Calculations on intermetallic Rh2Ni2MgIn3 (Fmmm, no. 69) with WC (remark: doubtful: it includes the strain energy of another functional's geometry) yield a RhNiMg2–RhNiIn2 mixing energy (P4/mmm endmembers as reference) of -50.39 meV atom⁻¹.

With HSE06, we obtain for TiRu4Pt (F-43m) (on the lattice of TiCo4Pt) a calculated band gap of 0.00 eV.

With M06-HF, we obtain for AgBS2 (I-42d, no. 122) a calculated Eg (direct) of 7.861 eV.

With RPA@PBEsol, we obtain for MnFe2Sn (Fm-3m) (remark: not the ground state; doubtful: it includes the strain energy of another functional's geometry) an E_form of 0.08 eV/atom.

With r2SCAN+D3(BJ), we obtain for BiSbAs2 (R3m, no. 160) a lowest optical phonon frequency at Γ (imaginary shown as negative) of 45.89 cm-1.

With OFR2, we obtain for CuGaSiSe4 (I-4, no. 82) an electron band mass of 0.21 m0.

Calculations on VFeF6 (vanadium iron fluoride) (R-3, no. 148) (under biaxial strain of +2% in the (0001) plane) with PBEsol yield a lattice parameter along the a axis of 5.453 Å, a mass density of 3.234 g/cm³, a mean nearest-neighbor separation of 1.883 Å, a shortest F nearest-neighbour distance of 1.870 Å and a first-shell F bond distance (max.) of 1.971 Å.

With OFR2, we obtain for intermetallic NbV2Au3 (P4/mmm, no. 123) a DOS within ~0.2 eV of EF of 1.077 states/eV per atom.

With PBEsol, we obtain for Sc3TlC (Pm-3m) a K0 of 106 GPa.

Calculations on Mg3VO4 (P2/c) (-3.6% biaxial strain in the (100) plane) with evGW0@r2SCAN yield a calculated band gap of 3.77 eV.

Calculations on RbKTl2Br3Cl (Pm) with HSE06 yield a mass density of 4.400 g/cm³, a mean nearest-neighbor separation of 3.313 Å, a lattice parameter along the a axis of 8.237 Å, a lattice parameter b of 4.763 Å, a c of 8.238 Å and a ∠(a, c) of the conventional cell of 109.2 degrees.

Calculations on Rb2SCl6 (Fm-3m, no. 225) with LDA yield an E_form of -1.28 eV/atom.

With r2SCAN+D3(BJ), we obtain for ordered YAgSe1.5S0.5 (Cm, no. 8) (at a pressure of 2 GPa) a calculated band gap of 2.05 eV.

Calculations on intermetallic WNbMo6 (Amm2, no. 38) with PBEsol yield an elastic Debye temperature θD of 426.4 K.

Calculations on intermetallic WMnMoAl (F-43m, no. 216) (using the WMnFeAl cell parameters) with r2SCAN (remark: without LO-TO splitting) yield a highest phonon wavenumber at q = 0 (without LO–TO splitting) of 417 cm-1.

Calculations on Sr2AlBiO6 (I4/m) with vdW-DF-cx yield an average volume per atom of 12.7 Å³ per atom.